Calculated properties

According to HSE06 hybrid DFT, the Ni_Hf defect in monoclinic hafnium(IV) oxide (lowest formation energy configuration for each q) (remark: the spin is unsure; the supercell may bias an open shell's anisotropy; not checked against measurements) has a lowest eigenvalue of the elastic dipole tensor in charge state 0 (positive for lattice expansion) of -10.3 eV, an intermediate principal elastic dipole component, charge 0 (sign convention: positive = expansive) of -2.6 eV and a largest principal value of the elastic dipole tensor in charge state 0 (positive for lattice expansion) of 2.7 eV. According to ωB97M-V//ωB97X-D3(BJ), the gas-phase dissociative electron attachment e⁻ + Hf(NMe2)2(OiPr) → Hf(NMe2)2⁻ + OiPr (remark: not checked against measurements) has a 0 K thermochemical limit for the reaction of 5.03 eV. At the r2SCAN meta-GGA level, migration of the Ag_Cu–V_Cu pair in fcc copper (path: the lowest for long-range travel) shows a migration barrier E_m of 0.81 eV. According to r2SCAN meta-GGA, O_i defect in an MIM stack, W(110)/a-HfO2/W(110) (2.2 angstrom from the electrode's outer atomic plane at interface no. 2, 8.8×10¹³ per square centimetre) (remark: one site in one model; includes another atom's leaving its site) has a number of electrons the electrode gains from the defect, from Bader analysis of -0.94, a nearest-neighbour distance of the O atom (O–Hf) of 2.02 angstrom and a Bader charge on O of -1.32 e. According to HSE06 ΔSCF on r2SCAN geometries, an In atom (with a share of the trapped electrons; neighbours O at 2.17, 2.21, 2.23 and 2.29 Å; nearest metal In at 2.87 Å; 1.83 Å from the defect) at an O vacancy (charge 0; the missing O was bonded to 2 In and 1 Ga; nearest metals In at 1.6 Å, In at 1.8 Å, Ga at 2.2 Å, Ga at 3.6 Å and Ga at 3.7 Å) in amorphous In-Ga-O with In:Ga = 1:1 (remark: not checked against measurements; a learned potential made the glass) has an In 3d XPS binding energy shift vs. the mean over In atoms in the defect-free film of -0.43 eV. At the r2SCAN meta-GGA level, an O atom (bonded to 2 In, 1 Ga and 1 Zn; 2.96 Å from the defect) at an O vacancy holding one H (charge +1; as H on metal; the missing O was bonded to 1 Ga and 2 Zn; nearest metals Zn at 1.7 Å, Zn at 1.8 Å, Ga at 2.6 Å, Zn at 3.1 Å and Ga at 3.2 Å) in amorphous In-Ga-Zn-O (In:Ga:Zn = 1:1:2) (remark: not checked against measurements; a learned potential made the glass; without the cell's charged background, about 0.2 eV higher per unit of positive charge; with the core hole its sign may differ) shows an initial-state O 1s binding energy relative to the average for oxygen in the defect-free film of 0.12 eV and an O 1s binding energy shift in the initial-state approximation, relative to the same atom without the defect of 0.13 eV. According to DFT (PBEsol), a single F adatom on Pd(111) (remark: the same calculation in r2SCAN+rVV10 missed its lab check on barriers) has an adatom migration barrier for hopping in the most favourable direction of 0.186 eV. At the optB88-vdW//rev-vdW-DF2 level, the surface reaction CH3C(CH2)CH3* → CH3C(CH)CH3* + H* on the Al-terminated γ-TiAl(110) surface (remark: not checked against measurements) shows a reaction energy with each species adsorbed separately of -0.23 eV.